{"compound": "barium chromate (BaCrO4)", "space_group": "Pnma, no. 62", "system": "(100) slab, 13.5 Å thick film", "method": "HSEsol", "EA [eV]": 2.67}
{"compound": "Na4CdAs2", "space_group": "R-3m", "system": "(11-20) surface, 10.2 Å film", "method": "hybrid DFT (HSE06)", "EA [eV]": 2.87}
{"compound": "Mg2Pb3S3Se2", "space_group": "R-3m, no. 166", "system": "(11-20) slab, 6.0 Å thick film", "method": "AM05", "EA [eV]": 4.07}
{"compound": "HfSnPtSe6", "system": "Pb-for-Sn substitution in a sheet, 1 out of 4", "method": "r2SCAN+rVV10", "EA [eV]": 5.42}
{"compound": "RbUAuTe3", "space_group": "Cmcm, no. 63", "system": "(110) slab, 4.2 Å thick film", "method": "DFT-PBEsol", "EA [eV]": 3.64}
{"compound": "HgZn2S2Te", "space_group": "Imm2", "system": "(100) surface, 8.0 Å film", "method": "HISS+SOC", "remark": "doubtful: this k-mesh is coarse for a metal", "EA [eV]": 3.56}
{"compound": "CdIn4P4Se", "space_group": "R3m, no. 160", "system": "(11-20) slab, 8.4 Å thick film", "method": "DFT (r2SCAN)", "EA [eV]": 3.97}
{"compound": "Hf2ZrTiSe8", "space_group": "C2/m, no. 12", "system": "two-dimensional crystal, N = 2 layers", "method": "rev-vdW-DF2", "EA [eV]": 5.51}